Computed values

1. rutile TiO2 with 2 Ga for Ti and 2 Sb for Ti in 8 formula units, lowest arrangement found, stress-free, space group Cmmm, the ideal rutile cell's axes a ≤ b, single domain at 0 K and fixed strain: r2SCAN+rVV10 with PBEsol's Born charges and ε∞ (remark: this method missed its lab check; undoped rutile TiO2 comes out much too soft) ε$_{r}$ along c between E = −1 and +1 MV/cm 78.9, field-induced polarization at 1 MV/cm along the c axis 6.90 μC cm⁻², energy-storage density W at E = 1 MV/cm (E ∥ c) 3.32 J/cm³
2. rutile TiO2, (001) film at -1% biaxial strain, space group P42/mnm, the ideal rutile cell's axes a ≤ b, single domain at 0 K and fixed strain: r2SCAN+rVV10 with PBEsol's Born charges and ε∞ (remark: this method missed its lab check; undoped rutile TiO2 comes out much too soft) out-of-plane dielectric constant between fields of ±1 MV/cm 261, P$_{ind}$ normal to the film (E = 1 MV/cm) 22.98 μC cm⁻², energy density ∫E dP on charging to 1 MV/cm along the surface normal 10.34 J/cm³
3. Ruddlesden-Popper Sr4Ti3O10, stress-free, space group Cmce, the ideal Ruddlesden-Popper cell's axes a ≤ b, single domain at 0 K and fixed strain: r2SCAN+rVV10 with PBEsol's Born charges and ε∞ (remark: this method missed its lab check; the soft mode is very sensitive to the pseudopotentials; its symmetry isn't settled) effective k value along b over ±1 MV/cm 147, b-axis polarisation at 1 MV/cm relative to zero field 12.90 μC cm⁻², W$_{st}$ (1 MV/cm, E ∥ b) 5.17 J/cm³
4. perovskite LaGaO3, stress-free, space group Pnma, pseudocubic axes a ≤ b ≤ c, single domain at 0 K and fixed strain: DFT-PBEsol (remark: not checked against measurements) ε$_{r}$ along c between E = −1 and +1 MV/cm 27.6, field-induced polarization at 1 MV/cm along the c axis 2.36 μC cm⁻², energy-storage density W at E = 1 MV/cm (E ∥ c) 1.17 J/cm³
5. rutile TiO$_{2}$ codoped with 1 Sc_Ti and 1 F_O per 8 f.u., lowest arrangement found, stress-free, space group Imm2, the ideal rutile cell's axes a ≤ b, single domain at 0 K and fixed strain: DFT (LDA) (remark: the same calculation in r2SCAN+rVV10 missed its lab check; undoped rutile TiO2 comes out much too soft) effective k value along b over ±1 MV/cm 93.4, induced polarization along b at 1 MV/cm (stiffer sense) 8.07 μC cm⁻², energy storage density at 1 MV/cm along b, in the stiffer direction 3.98 J/cm³, P$_{ind}$ along b at 1 MV/cm (softer field polarity) 8.29 μC cm⁻², energy-storage density W at E = 1 MV/cm (E ∥ b, softer polarity) 4.15 J/cm³
6. anatase TiO2 with 4 interstitial H and 1 Ti vacancy in 8 formula units, lowest arrangement found, stress-free, space group P1, the ideal anatase cell's axes a ≤ b, single domain at 0 K and fixed strain: DFT (LDA) (remark: the same calculation in r2SCAN+rVV10 missed its lab check) a-axis relative permittivity between −1 and +1 MV/cm 41.3, induced polarization along the a axis at 1 MV/cm for the stiffer field polarity 3.56 μC cm⁻², stored energy density ∫E dP from 0 to 1 MV/cm along a, in the stiffer sense 1.77 J/cm³, a-axis polarisation induced by a field of 1 MV/cm in the more polarisable sense 3.57 μC cm⁻², energy-storage density W at E = 1 MV/cm (E ∥ a, softer sense) 1.78 J/cm³
7. Sc/Cl co-substituted anatase TiO$_{2}$ with 2 Sc on the Ti sublattice and 2 Cl on the O sublattice per 8 f.u., lowest arrangement found, stress-free, space group P1, the ideal anatase cell's axes a ≤ b, single domain at 0 K and fixed strain: r2SCAN+rVV10 with PBEsol's Born charges and ε∞ (remark: this method missed its lab check) effective k value along b over ±1 MV/cm 36.8, induced polarization along b at 1 MV/cm (stiffer sense) 3.16 μC cm⁻², energy storage density at 1 MV/cm along b, in the stiffer direction 1.57 J/cm³, P$_{ind}$ along b at 1 MV/cm (softer field polarity) 3.18 μC cm⁻², energy-storage density W at E = 1 MV/cm (E ∥ b, softer polarity) 1.58 J/cm³
8. perovskite CaTiO3 with 4 Hf for Ti in 8 formula units, one quasi-random cell, stress-free, space group P1, pseudocubic axes a ≤ b ≤ c, single domain at 0 K and fixed strain: DFT (LDA) (remark: the same calculation in r2SCAN+rVV10 missed its lab check; the cell is polar, so this may be a frozen ferroelectric's response; r2SCAN+rVV10 overestimates undoped CaTiO3's permittivity) a-axis relative permittivity between −1 and +1 MV/cm 56.5, induced polarization along the a axis at 1 MV/cm for the stiffer field polarity 4.66 μC cm⁻², stored energy density ∫E dP from 0 to 1 MV/cm along a, in the stiffer sense 2.30 J/cm³, a-axis polarisation induced by a field of 1 MV/cm in the more polarisable sense 5.17 μC cm⁻², energy-storage density W at E = 1 MV/cm (E ∥ a, softer sense) 2.64 J/cm³
9. rutile polymorph of TiO$_{2}$, (101) film strained 50% of the way to the lattice of RhO2, space group P21/c, the ideal rutile cell's axes, single domain at 0 K and fixed strain: DFT-PBEsol (remark: the same calculation in r2SCAN+rVV10 missed its lab check; undoped rutile TiO2 comes out much too soft) out-of-plane dielectric constant between fields of ±1 MV/cm 334, P$_{ind}$ normal to the film (E = 1 MV/cm) 29.46 μC cm⁻², energy density ∫E dP on charging to 1 MV/cm along the surface normal 10.40 J/cm³
10. perovskite (SrTiO$_{3}$)_4 containing 1 substitutional Zr at Ti positions, (110) film at -2% biaxial strain, space group P1, pseudocubic axes a ≤ b, single domain at 0 K and fixed strain: DFT-PBEsol (remark: the same calculation in r2SCAN+rVV10 missed its lab check; for one orientation of the dopants; the cell is polar, so this may be a frozen ferroelectric's response; omits the quantum motion that keeps real SrTiO3 non-polar) out-of-plane dielectric constant between fields of ±1 MV/cm 75.1, change in out-of-plane polarization from 0 to 1 MV/cm, for the stiffer sign of the field 5.32 μC cm⁻², out-of-plane energy storage density at 1 MV/cm (stiffer polarity) 2.59 J/cm³
11. rutile TiO2 with 2 Mg for Ti and 4 Ta for Ti in 12 formula units, lowest arrangement found, stress-free, space group Cmmm, the ideal rutile cell's axes a ≤ b, single domain at 0 K and fixed strain: r2SCAN+rVV10 with PBEsol's Born charges and ε∞ (remark: this method missed its lab check; undoped rutile TiO2 comes out much too soft) effective k value along b over ±1 MV/cm 108, b-axis polarisation at 1 MV/cm relative to zero field 9.48 μC cm⁻², W$_{st}$ (1 MV/cm, E ∥ b) 4.38 J/cm³
12. Ruddlesden-Popper Ba2TiO4, (001) film at +2% biaxial strain, space group Cmcm, the ideal Ruddlesden-Popper cell's axes a ≤ b, single domain at 0 K and fixed strain: DFT (LDA) (remark: the same calculation in r2SCAN+rVV10 missed its lab check) out-of-plane dielectric constant between fields of ±1 MV/cm 18.3, P$_{ind}$ normal to the film (E = 1 MV/cm) 1.53 μC cm⁻², energy density ∫E dP on charging to 1 MV/cm along the surface normal 0.76 J/cm³
13. BaSnO$_{3}$ perovskite, (001) film at +3% biaxial strain, space group Fmmm, pseudocubic axes a ≤ b, single domain at 0 K and fixed strain: DFT-PBEsol (remark: not checked against measurements; its symmetry isn't settled; the gap is narrow, which makes responses unsure) out-of-plane dielectric constant between fields of ±1 MV/cm 19.4, P$_{ind}$ normal to the film (E = 1 MV/cm) 1.63 μC cm⁻², energy density ∫E dP on charging to 1 MV/cm along the surface normal 0.80 J/cm³
14. rutile TiO$_{2}$ codoped with 1 La_Ti and 1 Cl_O per 8 f.u., lowest arrangement found, stress-free, space group Imm2, the ideal rutile cell's axes a ≤ b, single domain at 0 K and fixed strain: DFT-PBEsol (remark: the same calculation in r2SCAN+rVV10 missed its lab check; the cell is polar, so this may be a frozen ferroelectric's response; undoped rutile TiO2 comes out much too soft) effective k value along b over ±1 MV/cm 61.1, induced polarization along b at 1 MV/cm (stiffer sense) 5.31 μC cm⁻², energy storage density at 1 MV/cm along b, in the stiffer direction 2.55 J/cm³, P$_{ind}$ along b at 1 MV/cm (softer field polarity) 5.34 μC cm⁻², energy-storage density W at E = 1 MV/cm (E ∥ b, softer polarity) 2.57 J/cm³
15. rutile TiO$_{2}$ codoped with 1 Sc_Ti and 1 F_O per 16 f.u., lowest arrangement found, stress-free, space group Cm, the ideal rutile cell's axes a ≤ b, single domain at 0 K and fixed strain: DFT-PBEsol (remark: the same calculation in r2SCAN+rVV10 missed its lab check; functionals disagree on how polar it is; seems to include a switch that may be irreversible; the cell is polar, so this may be a frozen ferroelectric's response; undoped rutile TiO2 comes out much too soft) ε$_{r}$ along c between E = −1 and +1 MV/cm 352, ΔP$_{c}$ at 1 MV/cm (E ∥ c, stiffer sense) 20.53 μC cm⁻², charged energy density at 1 MV/cm along c, in the less polarisable sense 7.67 J/cm³, polarization change ΔP from 0 to 1 MV/cm along the softer of the ±c directions 41.54 μC cm⁻², electrostatic energy density stored under a field of 1 MV/cm applied in the softer sense of the c axis 8.95 J/cm³
16. perovskite-type BaTiO$_{3}$ with 2 Nb on the Ti sublattice and 1 vacancy on the Ba sublattice per 8 formula units, lowest arrangement found, stress-free, space group Cm, pseudocubic axes a ≤ b ≤ c, single domain at 0 K and fixed strain: r2SCAN+rVV10 with PBEsol's Born charges and ε∞ (remark: this method missed its lab check; the cell is polar, so this may be a frozen ferroelectric's response) ε$_{r}$ along c between E = −1 and +1 MV/cm 95.9, ΔP$_{c}$ at 1 MV/cm (E ∥ c, stiffer sense) 7.21 μC cm⁻², charged energy density at 1 MV/cm along c, in the less polarisable sense 3.01 J/cm³, polarization change ΔP from 0 to 1 MV/cm along the softer of the ±c directions 9.59 μC cm⁻², electrostatic energy density stored under a field of 1 MV/cm applied in the softer sense of the c axis 3.93 J/cm³
17. rutile polymorph of TiO$_{2}$, (110) film strained 25% of the way to the lattice of IrO2, space group P42/mnm, the ideal rutile cell's axes a ≤ b, single domain at 0 K and fixed strain: r2SCAN+rVV10 with PBEsol's Born charges and ε∞ (remark: this method missed its lab check; functionals disagree on whether it's polar; its symmetry isn't settled; one mode may be slightly unstable; undoped rutile TiO2 comes out much too soft) out-of-plane dielectric constant between fields of ±1 MV/cm 234, P$_{ind}$ normal to the film (E = 1 MV/cm) 20.62 μC cm⁻², energy density ∫E dP on charging to 1 MV/cm along the surface normal 7.62 J/cm³
18. perovskite CaHfO3, (001) film at +2% biaxial strain, space group P21/m, pseudocubic axes a ≤ b, single domain at 0 K and fixed strain: DFT-PBEsol (remark: not checked against measurements) out-of-plane dielectric constant between fields of ±1 MV/cm 23.7, P$_{ind}$ normal to the film (E = 1 MV/cm) 2.01 μC cm⁻², energy density ∫E dP on charging to 1 MV/cm along the surface normal 1.01 J/cm³
19. rutile TiO2 with 1 Pb for Ti and 2 Ta for Ti in 8 formula units, lowest arrangement found, stress-free, space group Cm, the ideal rutile cell's axes a ≤ b, single domain at 0 K and fixed strain: DFT (LDA) (remark: the same calculation in r2SCAN+rVV10 missed its lab check; the cell is polar, so this may be a frozen ferroelectric's response; undoped rutile TiO2 comes out much too soft) ε$_{r}$ along c between E = −1 and +1 MV/cm 43.0, ΔP$_{c}$ at 1 MV/cm (E ∥ c, stiffer sense) 3.63 μC cm⁻², charged energy density at 1 MV/cm along c, in the less polarisable sense 1.81 J/cm³, polarization change ΔP from 0 to 1 MV/cm along the softer of the ±c directions 3.80 μC cm⁻², electrostatic energy density stored under a field of 1 MV/cm applied in the softer sense of the c axis 1.93 J/cm³
20. perovskite-type CaTiO$_{3}$ with 2 Ga on the Ti sublattice and 1 vacancy on the O sublattice per 8 formula units, lowest arrangement found, stress-free, space group Pm, pseudocubic axes a ≤ b ≤ c, single domain at 0 K and fixed strain: DFT (LDA) (remark: the same calculation in r2SCAN+rVV10 missed its lab check; the cell is polar, so this may be a frozen ferroelectric's response; r2SCAN+rVV10 overestimates undoped CaTiO3's permittivity) ε$_{r}$ along c between E = −1 and +1 MV/cm 99.8, field-induced polarization at 1 MV/cm along the c axis 8.74 μC cm⁻², energy-storage density W at E = 1 MV/cm (E ∥ c) 4.01 J/cm³
21. periodic (001) heterostructure of rutile-structured TiO$_{2}$ and SiO$_{2}$, 2 and 2 cation planes in turn, stress-free, space group P21, the ideal rutile cell's axes a ≤ b, single domain at 0 K and fixed strain: DFT-PBEsol (remark: the same calculation in r2SCAN+rVV10 missed its lab check; functionals disagree on whether it's polar; the cell is polar, so this may be a frozen ferroelectric's response; undoped rutile TiO2 comes out much too soft) out-of-plane dielectric constant between fields of ±1 MV/cm 27.2, induced polarization perpendicular to the layers at E = 1 MV/cm 2.32 μC cm⁻², dielectric energy density under a field of 1 MV/cm applied normal to the layers 1.16 J/cm³
22. BaTiO$_{3}$ (perovskite, 8 f.u.) with 1 Sc-for-Ti and 1 Ta-for-Ti substitutions, lowest arrangement found, stress-free, space group Cm, pseudocubic axes a ≤ b ≤ c, single domain at 0 K and fixed strain: DFT (LDA) (remark: the same calculation in r2SCAN+rVV10 missed its lab check; seems to include a switch that may be irreversible; the cell is polar, so this may be a frozen ferroelectric's response) effective k value along b over ±1 MV/cm 175, induced polarization along b at 1 MV/cm (stiffer sense) 5.67 μC cm⁻², energy storage density at 1 MV/cm along b, in the stiffer direction 2.65 J/cm³, P$_{ind}$ along b at 1 MV/cm (softer field polarity) 25.14 μC cm⁻², energy-storage density W at E = 1 MV/cm (E ∥ b, softer polarity) 2.79 J/cm³
23. rutile TiO2 with 1 Zn for Ti and 2 F for O in 8 formula units, lowest arrangement found, stress-free, space group C2/m, the ideal rutile cell's axes a ≤ b, single domain at 0 K and fixed strain: DFT-PBEsol (remark: the same calculation in r2SCAN+rVV10 missed its lab check; undoped rutile TiO2 comes out much too soft) effective k value along b over ±1 MV/cm 116, b-axis polarisation at 1 MV/cm relative to zero field 10.19 μC cm⁻², W$_{st}$ (1 MV/cm, E ∥ b) 4.28 J/cm³
24. rutile-phase TiO$_{2}$ doped substitutionally with 1 Al in place of Ti and interstitially with 1 Li per 16 formula units, lowest arrangement found, stress-free, space group Cm, the ideal rutile cell's axes a ≤ b, single domain at 0 K and fixed strain: DFT (LDA) (remark: the same calculation in r2SCAN+rVV10 missed its lab check; the rutile cell can't hold a distortion that may lower it; undoped rutile TiO2 comes out much too soft) ε$_{r}$ along c between E = −1 and +1 MV/cm 133, field-induced polarization at 1 MV/cm along the c axis 11.67 μC cm⁻², energy-storage density W at E = 1 MV/cm (E ∥ c) 5.75 J/cm³
25. Al-doped rutile TiO$_{2}$ with 2 Al replacing Ti and 1 O vacancy per 8 formula units, lowest arrangement found, (101) film clamped to the lattice of IrO2, space group P1, the ideal rutile cell's axes, single domain at 0 K and fixed strain: DFT (LDA) (remark: the same calculation in r2SCAN+rVV10 missed its lab check; undoped rutile TiO2 comes out much too soft) out-of-plane dielectric constant between fields of ±1 MV/cm 59.4, change in out-of-plane polarization from 0 to 1 MV/cm, for the stiffer sign of the field 5.09 μC cm⁻², out-of-plane energy storage density at 1 MV/cm (stiffer polarity) 2.50 J/cm³
26. rutile TiO$_{2}$ codoped with 2 Y_Ti and 2 F_O per 8 f.u., lowest arrangement found, stress-free, space group P1, the ideal rutile cell's axes a ≤ b, single domain at 0 K and fixed strain: DFT-PBEsol (remark: the same calculation in r2SCAN+rVV10 missed its lab check; the rutile cell is partly reconstructed; undoped rutile TiO2 comes out much too soft) ε$_{r}$ along c between E = −1 and +1 MV/cm 42.3, ΔP$_{c}$ at 1 MV/cm (E ∥ c, stiffer sense) 3.63 μC cm⁻², charged energy density at 1 MV/cm along c, in the less polarisable sense 1.80 J/cm³, polarization change ΔP from 0 to 1 MV/cm along the softer of the ±c directions 3.67 μC cm⁻², electrostatic energy density stored under a field of 1 MV/cm applied in the softer sense of the c axis 1.83 J/cm³
27. NdAlO$_{3}$ perovskite, stress-free, space group Pnma, pseudocubic axes a ≤ b ≤ c, single domain at 0 K and fixed strain: DFT-PBEsol (remark: not checked against measurements; functionals give different space groups) ε$_{r}$ along c between E = −1 and +1 MV/cm 23.0, field-induced polarization at 1 MV/cm along the c axis 1.95 μC cm⁻², energy-storage density W at E = 1 MV/cm (E ∥ c) 0.97 J/cm³
28. perovskite SrTiO3 with 1 Ge for Ti in 8 formula units, stress-free, space group R-3, pseudocubic axes a ≤ b ≤ c, single domain at 0 K and fixed strain: r2SCAN+rVV10 with PBEsol's Born charges and ε∞ (remark: this method missed its lab check; functionals disagree on whether it's polar; its symmetry isn't settled; omits the quantum motion that keeps real SrTiO3 non-polar) ε$_{r}$ along c between E = −1 and +1 MV/cm 172, field-induced polarization at 1 MV/cm along the c axis 15.18 μC cm⁻², energy-storage density W at E = 1 MV/cm (E ∥ c) 5.20 J/cm³
29. Y-doped rutile TiO$_{2}$ with 2 Y replacing Ti and 1 O vacancy per 8 formula units, lowest arrangement found, (110) film clamped to the lattice of MoO2, space group C2, the ideal rutile cell's axes a ≤ b, single domain at 0 K and fixed strain: DFT (LDA) (remark: the same calculation in r2SCAN+rVV10 missed its lab check; the rutile cell is partly reconstructed; functionals give different space groups; for one orientation of the dopants; undoped rutile TiO2 comes out much too soft) out-of-plane dielectric constant between fields of ±1 MV/cm 10.1, change in out-of-plane polarization from 0 to 1 MV/cm, for the stiffer sign of the field 0.81 μC cm⁻², out-of-plane energy storage density at 1 MV/cm (stiffer polarity) 0.40 J/cm³
30. CaTiO$_{3}$ perovskite, (001) film at +1% biaxial strain, space group P1, pseudocubic axes a ≤ b, single domain at 0 K and fixed strain: r2SCAN+rVV10 with PBEsol's Born charges and ε∞ (remark: this method missed its lab check; functionals disagree on how polar it is; the cell is polar, so this may be a frozen ferroelectric's response; r2SCAN+rVV10 overestimates undoped CaTiO3's permittivity) out-of-plane dielectric constant between fields of ±1 MV/cm 136, change in out-of-plane polarization from 0 to 1 MV/cm, for the stiffer sign of the field 11.57 μC cm⁻², out-of-plane energy storage density at 1 MV/cm (stiffer polarity) 5.29 J/cm³
31. rutile TiO2, (001) film strained 50% of the way to the lattice of WO2, space group I-4, the ideal rutile cell's axes a ≤ b, single domain at 0 K and fixed strain: r2SCAN+rVV10 with PBEsol's Born charges and ε∞ (remark: this method missed its lab check; undoped rutile TiO2 comes out much too soft) out-of-plane dielectric constant between fields of ±1 MV/cm 187, P$_{ind}$ normal to the film (E = 1 MV/cm) 16.47 μC cm⁻², energy density ∫E dP on charging to 1 MV/cm along the surface normal 8.40 J/cm³
32. Mg/F co-substituted anatase TiO$_{2}$ with 1 Mg on the Ti sublattice and 2 F on the O sublattice per 8 f.u., lowest arrangement found, stress-free, space group Cm, the ideal anatase cell's axes a ≤ b, single domain at 0 K and fixed strain: DFT (LDA) (remark: the same calculation in r2SCAN+rVV10 missed its lab check) a-axis relative permittivity between −1 and +1 MV/cm 48.1, induced polarization along the a axis at 1 MV/cm for the stiffer field polarity 4.13 μC cm⁻², stored energy density ∫E dP from 0 to 1 MV/cm along a, in the stiffer sense 2.04 J/cm³, a-axis polarisation induced by a field of 1 MV/cm in the more polarisable sense 4.21 μC cm⁻², energy-storage density W at E = 1 MV/cm (E ∥ a, softer sense) 2.10 J/cm³